First-principles data

Q: What does PBE+D3(BJ) give for trigonal GaB3N3P [P3m1] (at the lattice parameters of AlB3N3P)?
A: The electron band mass is 0.47 m0.

Task: estimate the vdW-DF result for rhombohedral AgLuS2 (silver lutetium sulfide) [R-3m] (remark: doubtful).
Answer: electron band mass 0.20 m0

Q: What does r2SCAN give for tetragonal Pb2ZrSnO6 (lead zirconium tin oxide) [P4mm]?
A: The electron band mass is 0.36 m0.

Task: estimate the LDA result for CaCdF4 [P4/mmm] (+1.6% biaxial strain in the (100) plane, other dimensions held).
Answer: electron band mass 0.49 m0

Task: estimate the PBEsol result for orthorhombic Li3VO4 (lithium orthovanadate) [Pmn21] (at 6 gigapascals) (remark: doubtful).
Answer: electron band mass 8.49 m0

Task: estimate the PBE+D3(BJ) result for orthorhombic MgSnO2 (magnesium tin oxide) [Imma] (uniaxial [010] strain of -1.2%).
Answer: electron band mass 0.32 m0

Task: estimate the PBEsol result for HfZrO4 [Pc].
Answer: electron band mass 1.41 m0

Q: What does PBEsol give for tetragonal YAlN2 (yttrium aluminum nitride) [P4/mmm]?
A: The electron band mass is 0.10 m0.

Q: What does LDA give for rhombohedral AlGaO3 (aluminum gallium oxide) [R32]?
A: The electron band mass is 0.33 m0.

Task: estimate the revPBE result for monoclinic ZrGeSi2O8 [C2].
Answer: electron band mass 0.83 m0

Q: What does PBEsol give for orthorhombic CsSrCl3 (cesium strontium chloride) [Cmcm] ((100) biaxial strain, ε = -0.75%) (remark: doubtful)?
A: The electron band mass is 0.42 m0.

Task: estimate the PBEsol result for rhombohedral GeTi3O8 [R3m] ((0001) plane strained biaxially by +3.6%, remaining dimensions unchanged).
Answer: electron band mass 1.36 m0